We ran BEEF-vdW on a gold-for-zinc substitution in Y-Zn-Ga compound YZnGa (P6_3mc) (1 in 8) and found that its density of states within about 0.4 eV of the Fermi level is 0.337 states/eV per atom.

When PbGa3Zn6Sr3Ge2 (Fmm2) is calculated with MS-PBEl, the density of states within about 0.4 eV of the Fermi level is 0.258 states/eV per atom.

We ran r2SCAN on neutral silicon on the germanium site in Ni4Sc3Ge2Si2 (Immm) (33-atom cell) and found that its density of states within about 0.4 eV of the Fermi level is 0.480 states/eV per atom.

When a neutral missing copper atom in La-Cu-Zn-Ga compound LaCuZnGa2 (I-4m2) (25-atom cell) is calculated with HSE06, the density of states within about 0.4 eV of the Fermi level is 0.351 states/eV per atom.

When the neutral nitrogen interstitial in Nb-Ru-Pd compound Nb2RuPd5 (Pbam) (32-atom cell) is calculated with r2SCAN+D3(BJ)-ATM, the density of states within about 0.4 eV of the Fermi level is 0.489 states/eV per atom.

When a zirconium-for-aluminum substitution in CsCl-type AlRu (1 in 16) is calculated with r2SCAN, the density of states within about 0.4 eV of the Fermi level is 0.729 states/eV per atom.

When a neutral missing nickel atom (4-fold site) in La-Ni-Zn compound La2Ni3Zn5 (P-4m2) (30-atom cell) is calculated with MS-PBEl, the density of states within about 0.4 eV of the Fermi level is 0.600 states/eV per atom.

When a neutral missing tellurium atom (site 2 of 3) in Pt3HfSe5Te3 (P3m1) (36-atom cell) is calculated with HSE06+D3(BJ), the density of states within about 0.4 eV of the Fermi level is 0.286 states/eV per atom.

When a titanium-for-vanadium substitution in ordered VCl1.5Br1.5 (P-62m) (25% Ti) is calculated with r2SCAN+rVV10, the density of states within about 0.4 eV of the Fermi level is 0.402 states/eV per atom, the spin polarisation near the Fermi level is 97.83 %, the net spin moment of the cell is 7 μB and the largest spin moment on one atom is 2.117 μB.

When a selenium-for-tellurium substitution (8-fold site) in Ni6GeTe2 (I4mm) (1 in 8) is calculated with EV93, the density of states within about 0.4 eV of the Fermi level is 0.687 states/eV per atom.

When ordered Hf0.2Zr0.8N (I4/mmm) is calculated with LDA, the density of states within about 0.4 eV of the Fermi level is 0.323 states/eV per atom.

We ran HSE12s on the Ba-Au-Zn compound Ba2AuZn3 (Fmmm) and found that its density of states within about 0.4 eV of the Fermi level is 0.617 states/eV per atom.

When Ag3Rh3Co6Al4 (Cm) is calculated with PBEsol, the density of states within about 0.4 eV of the Fermi level is 0.850 states/eV per atom, the spin polarisation near the Fermi level is -58.85 % and the largest spin moment on one atom is 1.819 μB.

When the Ba-Zn-Ga compound BaZn3Ga (I4mm) is calculated with OFR2, the density of states within about 0.4 eV of the Fermi level is 0.549 states/eV per atom.

We ran LDA on the Hf-Ti-Al compound HfTi2Al4 (I4/mmm) and found that its density of states within about 0.4 eV of the Fermi level is 0.755 states/eV per atom.

We ran HSE06 on a sulfur-for-arsenic substitution (next to 2 Cu and 2 Ge) in CuGe2As3 (Cm) (1 in 15) and found that its density of states within about 0.4 eV of the Fermi level is 0.144 states/eV per atom.